DFT results

crystal & symmetry & system & theory & theoretical bandgap [eV] \\
\hline
magnesium lead tin sulfide MgPb3Sn2S6 & P3m1 & - & DFT (r2SCAN) & 0.16 \\
copper indium scandium oxide Cu2InScO4 & P2/m & on the lattice of Cu2InAlO4 & hybrid DFT (HSE06) & 3.08 \\
CdSn3Se4 & P4/mmm & +1.5% shear strain between [100] and [001] & hybrid DFT (HSE06) & 0.00 \\
GaInBP3 & P63mc & -1% biaxial strain in the (0001) plane & optB88-vdW & 0.00 \\
Ba2PdO4 & Cmmm & - & r²SCAN+D3(BJ) & 0.37 \\
ordered Cs0.5K0.5H & R3m & on the lattice of RbKH2 & MS2 & 3.23 \\
barium lead telluride BaPb2Te3 & P-3m1 & on the lattice of BaSn2Te3 & DD-RSH-CAM & 1.66 \\
RhLiAgNaH6 & F-43m & - & vdW-DF3-opt1 & 2.55 \\
Ga3AlSbAs3 & Pmm2 & - & hybrid DFT (HSE06) & 1.06 \\
Ga2In2P3As & Cmm2 & - & hybrid DFT (HSE06) & 1.48 \\
GaAl2B2N5 & R3m & -0.75% biaxial strain in the (0001) plane & DFT (r2SCAN) & 3.00 \\
AlScMnS2Se2 & P1 & - & DFT-PBEsol & 1.31 \\
RuGe2Al6 & P-62m & - & DFT-PBEsol & 0.00 \\
intermetallic TaRhNi4 & F-43m & +1.5% biaxial strain in the (001) plane, other dimensions held & hybrid DFT (HSE06) & 0.00 \\
Ga2NP & P3m1 & -1.2% biaxial strain in the (10-10) plane & DFT (r2SCAN) & 0.00 \\
Ta3VCN3 & P3m1 & on the lattice of VW3CN3 & hybrid DFT (HSE06) & 0.00 \\
Sn3GeO8 & P-4m2 & +2% biaxial strain in the (110) plane, other dimensions held & GW (G0W0@r²SCAN) & 2.64 \\
calcium silver indium selenide CaAgInSe3 & Cm & - & PBE0 & 1.93 \\
TeSe3O8 & Ama2 & - & DFT (LDA) & 2.95 \\
rubidium cesium potassium fluoride RbCsK3F5 & Cm & - & hybrid DFT (HSE06) & 7.63 \\
intermetallic Zr3CoNi2Zn3 & P-62m & - & hybrid DFT (HSE06) & 0.00 \\
Ca2SeF2 & I4/mmm & - & ωB97X & 8.28 \\
layered hexagonal MoMgN2 & - & +0.8% biaxial strain in the (11-20) plane & rMGGAC & 0.84 \\
CuSi2P3 & Imm2 & at 3 GPa & PBE0 & 0.96 \\
Mg3BN3 & P4/mmm & - & M06 & 2.41 \\
ordered MgIn0.5Ga0.5 & P4/mmm & - & r²SCAN+rVV10 & 0.00 \\
Al3Ga4PAs6 & R3m & +3% uniaxial strain along [0001], other dimensions held & DFT-PBEsol & 0.65 \\
SnMgAgNaS4 & I-4 & - & hybrid DFT (HSE06) & 2.31 \\
intermetallic AgAuIn4 & P4/mmm & on the lattice of NiAuIn4 & DFT (LDA) & 0.00 \\
barium lead fluoride Ba2PbF6 & Immm & +1.6% biaxial strain in the (010) plane, other dimensions held & hybrid DFT (HSE06) & 6.32 \\
BiZn3Sr3Na3As2 & Imm2 & - & hybrid DFT (HSE06) & 0.48 \\
In2AgAsS2 & I-4m2 & at 4 GPa & r²SCAN+rVV10 & 0.35 \\